Calculated properties

compound	symmetry	method	result	experiment
CrMn$_{3}$Co$_{2}$Ge$_{2}$	#115	r²SCAN	ρ 8.13 g/cm³; formation energy ΔE$_{cp}$ relative to the most competing phases 119 meV atom⁻¹; cohesive energy (E$_{coh}$) 3.89 eV atom⁻¹; DOS(E$_{F}$) 0.30 per eV per atom	-
NaLaBiFeO6	P21	r2SCAN+U	ρ 6.77 g/cm³	-
NaCdF$_{3}$	#62	r²SCAN	ρ 4.60 g/cm³; formation energy ΔE$_{cp}$ relative to the most competing phases 29 meV atom⁻¹; cohesive energy (E$_{coh}$) 3.61 eV atom⁻¹	-
GePH$_{6}$Cl	#160	r2SCAN+D4	ρ 1.65 g/cm³; formation energy ΔE$_{cp}$ relative to the most competing phases 71 meV atom⁻¹	-
Ho$_{6}$RuAu$_{2}$	#189	r²SCAN	ρ 11.00 g/cm³; formation energy ΔE$_{cp}$ relative to the most competing phases 41 meV atom⁻¹; DOS(E$_{F}$) 1.05 per eV per atom	-
LiLaIr2H6	Fm-3m	r²SCAN	ρ 9.06 g/cm³; cohesive energy (E$_{coh}$) 3.83 eV atom⁻¹; DOS(E$_{F}$) 0.17 per eV per atom	-
PuTc$_{2}$O$_{7}$	#36	r²SCAN	ρ 7.23 g/cm³; formation energy ΔE$_{cp}$ relative to the most competing phases 135 meV atom⁻¹; cohesive energy (E$_{coh}$) 5.58 eV atom⁻¹; DOS(E$_{F}$) 0.32 per eV per atom	-
Cr$_{2}$VO$_{6}$	#12	r2SCAN+U	ρ 4.80 g/cm³; DOS(E$_{F}$) 0.192 per eV per atom	-
Cs$_{2}$AuBrF$_{8}$	#71	r2SCAN+rVV10	ρ 5.29 g/cm³; formation energy ΔE$_{cp}$ relative to the most competing phases -3 meV atom⁻¹; cohesive energy (E$_{coh}$) 3.06 eV atom⁻¹	-
Ni$_{2}$Cr$_{2}$O$_{7}$	#162	r2SCAN+rVV10	ρ 3.88 g/cm³; formation energy ΔE$_{cp}$ relative to the most competing phases 104 meV atom⁻¹; cohesive energy (E$_{coh}$) 5.04 eV atom⁻¹; DOS(E$_{F}$) 0.30 per eV per atom	-
Cs2AuBi	Cmme	r2SCAN+rVV10	ρ 6.36 g/cm³; formation energy ΔE$_{cp}$ relative to the most competing phases 27 meV atom⁻¹; cohesive energy (E$_{coh}$) 2.47 eV atom⁻¹	-
orthorhombic lithium titanyl phosphate	-	r²SCAN	ρ 3.23 g/cm³; formation energy ΔE$_{cp}$ relative to the most competing phases -11 meV atom⁻¹; cohesive energy (E$_{coh}$) 5.82 eV atom⁻¹	-
KB$_{2}$F$_{7}$	#5	PBE	ρ 1.61 g/cm³; formation energy ΔE$_{cp}$ relative to the most competing phases 7 meV atom⁻¹; cohesive energy (E$_{coh}$) 5.08 eV atom⁻¹	-
Ca$_{2}$MnTiO$_{6}$	#14	PBE	ρ 4.24 g/cm³; formation energy ΔE$_{cp}$ relative to the most competing phases 1 meV atom⁻¹; cohesive energy (E$_{coh}$) 5.90 eV atom⁻¹	-
NaTaSe$_{2}$	#194	r²SCAN	ρ 7.45 g/cm³; formation energy ΔE$_{cp}$ relative to the most competing phases -5 meV atom⁻¹; cohesive energy (E$_{coh}$) 4.62 eV atom⁻¹	-
Ca$_{2}$WPN$_{5}$	#3	PBEsol	ρ 4.56 g/cm³	-
Sb$_{2}$SiO$_{5}$	#113	PBE	ρ 2.84 g/cm³; formation energy ΔE$_{cp}$ relative to the most competing phases 64 meV atom⁻¹; cohesive energy (E$_{coh}$) 4.98 eV atom⁻¹	-
LiFe$_{6}$Sn$_{2}$Ge$_{4}$	#191	r²SCAN	ρ 7.49 g/cm³; formation energy ΔE$_{cp}$ relative to the most competing phases 56 meV atom⁻¹; cohesive energy (E$_{coh}$) 4.01 eV atom⁻¹; DOS(E$_{F}$) 0.43 per eV per atom	-
Li$_{2}$CrNbO$_{4}$	#194	r²SCAN	ρ 5.08 g/cm³; cohesive energy (E$_{coh}$) 5.57 eV atom⁻¹	-
copper aluminum sulfide	#156	r²SCAN	ρ 3.91 g/cm³; cohesive energy (E$_{coh}$) 4.18 eV atom⁻¹	CuAlS2 (chalcopyrite, I-42d): density 3.47 g/cm³
Sr$_{2}$InCl$_{3}$F$_{2}$	#139	r²SCAN	ρ 3.65 g/cm³; formation energy ΔE$_{cp}$ relative to the most competing phases 95 meV atom⁻¹; cohesive energy (E$_{coh}$) 4.31 eV atom⁻¹	-
CuCd$_{2}$O$_{2}$Cl$_{2}$	#139	r2SCAN+rVV10	ρ 6.22 g/cm³; formation energy ΔE$_{cp}$ relative to the most competing phases 153 meV atom⁻¹; cohesive energy (E$_{coh}$) 3.22 eV atom⁻¹	-
Mn2WF7	C2	r2SCAN+U	ρ 5.10 g/cm³	-
FeCoPt$_{2}$	#123	r²SCAN	ρ 15.36 g/cm³; formation energy ΔE$_{cp}$ relative to the most competing phases -28 meV atom⁻¹; cohesive energy (E$_{coh}$) 5.48 eV atom⁻¹; DOS(E$_{F}$) 0.42 per eV per atom	-
sodium phosphate monobasic	#43	r2SCAN+rVV10	ρ 2.60 g/cm³; formation energy ΔE$_{cp}$ relative to the most competing phases -7 meV atom⁻¹; cohesive energy (E$_{coh}$) 4.55 eV atom⁻¹	NaH2PO4 (P21/c): density 2.36 g/cm³
Ba$_{2}$PbFeO$_{6}$	#107	r²SCAN	ρ 7.42 g/cm³; cohesive energy (E$_{coh}$) 4.90 eV atom⁻¹	-
Tl$_{2}$AgBS$_{3}$	#146	r2SCAN+rVV10	ρ 5.63 g/cm³; formation energy ΔE$_{cp}$ relative to the most competing phases 72 meV atom⁻¹; cohesive energy (E$_{coh}$) 3.71 eV atom⁻¹	-
AgPtF$_{6}$	#63	r²SCAN	ρ 6.10 g/cm³; cohesive energy (E$_{coh}$) 3.17 eV atom⁻¹	-
Ni3CoO4	Pm-3m	r2SCAN+U+rVV10	ρ 6.75 g/cm³; formation energy ΔE$_{cp}$ relative to the most competing phases 6 meV atom⁻¹	-
YbTa$_{2}$O$_{6}$	#162	r²SCAN	ρ 8.89 g/cm³; formation energy ΔE$_{cp}$ relative to the most competing phases 55 meV atom⁻¹; cohesive energy (E$_{coh}$) 7.12 eV atom⁻¹	-
FeCr(BO$_{3}$)$_{2}$	#148	r2SCAN+U	ρ 4.24 g/cm³; formation energy ΔE$_{cp}$ relative to the most competing phases 0 meV atom⁻¹	-
YMgTl	#216	r²SCAN	ρ 6.14 g/cm³; formation energy ΔE$_{cp}$ relative to the most competing phases 137 meV atom⁻¹; cohesive energy (E$_{coh}$) 2.95 eV atom⁻¹	-